Calculated properties

As dangling bond (backed by one Al, one Ga and one In) with added Br near the interface of Al2O3 on As-terminated In0.5Ga0.5As(001), site in In0.5Ga0.5As, distance to interface 2 = 0.8 Å, lower (001) face with As termination, next to Al2O3 / TASK (remark: one site in one model; a lower structure may be missing; the passivant doesn't stay bonded at the defect; includes a wider rearrangement of the stack; the defect moves or rebonds away from this site; the same calculation in HSE06 missed its lab check) / transition level above valence band of In0.5Ga0.5As (-1/-2): 0.31 eV
H atom in an interstitial position near the boundary between nitrided SiO2 and 4H-SiC polar faces, depth 0.2 Å in a-SiO2 from interface 2, C-face 4H-SiC(000-1)/nitrided SiO2, binds to 1 N in charge state +1 and to 1 C in charge state -1 / HSE (remark: one site in one model; its rebonding leaves an atom further out short of a bond) / net spin moment (charge state 0): 1 μB / length of the H atom's shortest bond, to C (charge state 0): 1.095 Å / intrinsic atomic orbital (IAO) charge of the H atom (charge state 0): 0.21 e / largest Hirshfeld spin of one atom, on C (charge state 0): 0.55 μB
OH-functionalized amorphous SiO2 (4.1 groups/nm²), reaction (O)2AlCl* + H2O → (O)2Al(OH)* + HCl (co-reactant's ligand exchange; following O-H* + AlCl3 → O-AlCl2* + HCl and then O-H* + O-AlCl2* → (O)2AlCl* + HCl; the grafted Al is bonded to two O and one OH of the surface), lateral cell size 1.45 nm² / r2SCAN+rVV10 (remark: includes a rearrangement of the surface; one patch of a glass that a learned potential made) / zero-point correction to the adsorption energy before reaction: 0.13 eV
gaseous Sb(OH), name: hydroxoantimony / binary-encounter-Bethe (BEB) theory on G0W0 levels//ωB97X-D3(BJ) (remark: this method missed its lab check) / peak total electron-impact ionization cross section: 6.88 Å²
dissociation step SiI3CH3(a) → CH3(a) + SiI3(a) on the Si-terminated C49-TiSi2(021) slab (bulk cell with a < c < b) / rev-vdW-DF2 (remark: not checked against measurements; the surface itself rearranges; an adsorbate has partly split) / reaction energy (each species adsorbed separately): -1.27 eV
AlN, O-Ca pair (O_N–Ca_Al), charge-state-specific ground-state geometry / r²SCAN (remark: not checked against measurements) / lowest principal value of the elastic dipole (positive if it expands the crystal) (charge +1, Fermi level at the valence band top): 10.5 eV / middle principal value of the elastic dipole (positive if it expands the crystal) (charge +1, Fermi level at the valence band top): 13.4 eV / highest principal value of the elastic dipole (positive if it expands the crystal) (charge +1, Fermi level at the valence band top): 16.6 eV
rutile GeO2 (P4_2/mnm, tetragonal), vacancy-F pair (V_O–F_O), charge 0, spin 1/2, about C2v symmetry, nucleus: O with 3 Ge at 1.85 to 1.87 Å, 1.87 Å from the atom with the most spin, mean of 2 alike / r2SCAN on HSE06 geometries / quadrupole coupling eQVzz/h of ¹⁷O: 7.25 MHz / net spin on the atom (in its Voronoi cell): 0.051 electrons
amorphous Al2O3 on amorphous In3GaZn2O8, Zn atom (bonded to 4 O at 1.91 to 2.00 Å; 2.4 Å from the defect's centre; 6.6 Å into the amorphous In3GaZn2O8 from the interface) at interstitial H (charge +1; 6.8 Å into the amorphous In3GaZn2O8 from the interface) in a stack / HSE (remark: one small model of the interface) / intrinsic-atomic-orbital (IAO) charge of Zn (ground state): 1.52 e
gaseous V(OiPr), name: isopropoxovanadium / binary-encounter-Bethe (BEB) theory on G0W0 levels//ωB97X-D3(BJ) (remark: not checked against measurements) / total electron-impact ionization cross section at 8 eV: 0.280 Å² / total electron-impact ionization cross section at 10 eV: 0.929 Å² / total electron-impact ionization cross section at 12 eV: 1.84 Å² / total electron-impact ionization cross section at 15 eV: 3.56 Å² / total electron-impact ionization cross section at 20 eV: 6.89 Å² / total electron-impact ionization cross section at 30 eV: 11.4 Å²
the first intermediate in the aqueous cleavage of the Si-Ge bond of SiH(GeH3)(OH)-GeH3 (a cluster model of SiGe) by F⁻ with NH4⁺, 3 further explicit waters, etchant at 1 mol/L, its parts already together, associative path; at this point: adduct / B3LYP-D4/C-PCM / Si-Ge distance (bond to the leaving group): 2.399 Å / Si-F distance (new bond): 1.877 Å / angle between the new bond and the bond to the leaving group: 86 degrees
reaction Ru(CH3)Cp(CO)2* → Ru(CH3)Cp(CO)* + CO* on Ru(0001) precovered with 1.9 (Cp) per nm², lateral cell area: 1.59 nm² / RPBE//rev-vdW-DF2 (remark: the clean surface's value is doubtful; the top lies below the separated reactants or products) / energy of the transition state less that on the clean surface, both relative to the gas: 0.55 eV
cubic InP (F-43m, cubic), interstitial Li at the In core of the 60° perfect dislocation, Burgers vector 1/2⟨110⟩, line along ⟨110⟩, glide plane (111), core structure: glide set, with a 5/7 ring and a single period, one defect per 16.7 Å of line / r²SCAN / distance from Li to its nearest atom (in the bulk, charge +1): 2.54 Å / Löwdin charge of Li (in the bulk, charge +1): 0.75 e
WC (P-6m2), dissolved Sn, rich limits set by the pure elements or spontaneous vacancies, ignoring other compounds / optB86b-vdW on r2SCAN geometries (remark: the same calculation in r2SCAN missed its lab check) / equilibrium activation energy of diffusion by W vacancies, from its most stable site (W-rich): 9.79 eV / equilibrium activation energy of diffusion by W vacancies, from its most stable site (C-rich): 9.30 eV
4H-SiC, P-B pair (P_C–B_C), 4H polytype, charge 0, on the C site with 4 Si at 1.89 Å and the C site with 4 Si at 1.88 to 1.90 Å, atom: P with 4 Si at 2.14 to 2.15 Å, part of the defect / PBEsol ΔSCF on r2SCAN geometries (remark: such values missed their lab check, which had only other elements) / core-level P 2p binding-energy shift (relative to P on Si's site at charge +1): -3.35 eV
amorphous In-Ga-Zn oxide (In:Ga:Zn = 5:1:3), O atom (bonded to 4 In; 2.75 Å from the defect) at an O vacancy holding one H (charge +1; as H on metal; the missing O was bonded to 4 In; nearest metals In at 2.0 Å, In at 2.0 Å, In at 2.3 Å, In at 3.6 Å and In at 3.6 Å) / HSE06 on r2SCAN geometries (remark: such values missed their lab check; a learned potential made the glass) / quadrupole coupling C_Q of ¹⁷O: 2.37 MHz
neutral In–As bond hydrolysis in In(OH)2(H2O)–AsH2 (InAs cluster model) in water, hydrolysis in pure water, 2 additional explicit water molecules / ωB97M-V/C-PCM//B3LYP-D4 (remark: this method missed its lab check; the change with temperature is unreliable; the metal has fewer neighbors than in many solids, so may react far more easily than its film; the metal may hold too few waters; ωB97M-V's barriers on metals are below measured ones) / log10 of the Eyring rate per bond in s⁻¹ (80 °C, in pure water): -5.5 / log10 of the Eyring rate per bond in s⁻¹ (160 °C, in pure water): -3.1
a-Si3N4 (NH2 areal density = 4.3 nm⁻², NH areal density = 4.3 nm⁻²), etch step (*N)2(*NH)SiF + HCl(g) → (*N)2SiClF···*NH2 (HCl adding across the Si-N back bond (to *NH)), reactive Si (initial bond lengths to F, N, N, N of 1.61, 1.70, 1.78, 1.82 Å), 1.16 nm² supercell / r2SCAN+rVV10 (remark: a proton is already shared or passed in the adsorbed state; one patch of a glass that a learned potential made; one site of one small amorphous model; other bonds change too; the surface is metastable, as it has a lower form) / zero-point correction to the activation barrier (from the adsorbed state): 0.01 eV
hexagonal Re (P6_3/mmc, hexagonal), free-standing (0001) slab, 1.34 nm thick,, 6-layer slab at 300 K, current in the [1-100] direction / PBEsol on rescaled r2SCAN geometries (remark: not checked against measurements) / ballistic conductance per width: 20.8 G₀/nm / ballistic conductance per cross-sectional area: 1.21 ×10¹⁵ S/m² / ratio to the bulk's ballistic conductance per area: 1.04 / ratio to the bulk's conductivity (at the same constant relaxation time): 1.14
Zn substituting for Rh at the Σ3 (112)[1-10] symmetric tilt grain boundary in RhAl with the CsCl structure, area per solute atom of 0.87 nm² / r²SCAN (remark: not checked against measurements) / Rice-Wang change in the work of separation per solute atom (negative if embrittling) (solute at its most stable site on either fracture surface): -1.23 eV / change in the work of separation per area (solute at its most stable site on either fracture surface): -0.23 J/m² / free-surface segregation energy from a substitutional site in bulk RhAl (negative if bound) (solute at its most stable site on either fracture surface): -2.32 eV
TaCp2N adsorbed on N-terminated ε-TaN(10-11) / rev-vdW-DF2 (remark: an adsorbate's ring lies on the surface, and has nearly left its metal) / shortest bond from adsorbate Ta to surface N: 1.99 Å / shortest bond from adsorbate Ta to surface Ta: 2.91 Å / shortest bond from adsorbate C to surface Ta: 2.33 Å / shortest bond from adsorbate H to surface Ta: 2.21 Å / shortest bond from adsorbate N to surface Ta: 2.05 Å / longest Ta-C bond length within the adsorbate: 2.55 Å
Si on Ga's site near the interface of Si3N4 on the polar faces of GaN, 3.3 Å into the GaN from interface 1, the Ga face, (0001), of GaN against Si3N4 / r²SCAN (remark: one site in one model; one charge is only metastable; the same calculation in HSE06 missed its lab check) / transition level above valence band of GaN (+1/0): 2.76 eV / transition level above valence band of GaN (0/-1): 2.88 eV
[TiO(C3H4O4)(H2O)4]²⁺ = [TiO(C3H3O4)(H2O)3]⁺ + H2O + H⁺ (aqueous), ligand, in any protonation state: malonate / r2SCAN-D4/SMD//B3LYP-D4 with no outer waters and a literature proton hydration energy (remark: the same calculation in ωB97M-V/SMD missed its lab check; the method's mean absolute error on like measurements is 4.0 log units) / pKa at 25 °C: -8.1
amorphous gallium zinc oxide with an atomic Ga:Zn ratio of 5:1, O atom (bonded to 3 Ga; 2.76 Å from the defect) at an O vacancy (charge 0; the missing O was bonded to 3 Ga; nearest metals Ga at 1.6 Å, Ga at 1.6 Å, Ga at 2.9 Å, Zn at 3.7 Å and Ga at 3.7 Å) / r²SCAN (remark: not checked against measurements; a learned potential made the glass; with the core hole its sign may differ) / initial-state O 1s binding-energy shift (relative to its element's mean in the defect-free film): -0.13 eV / initial-state O 1s binding-energy shift (relative to the same atom without the defect): -0.36 eV
CH3C(O)CHC(CH2)O* → CH3CCHC(CH2)O* + O*, Al/Cu-terminated η2-CuAl(001), axes b < c < a / RPBE//rev-vdW-DF2 (remark: not checked against measurements) / reaction energy (each species adsorbed separately): 0.00 eV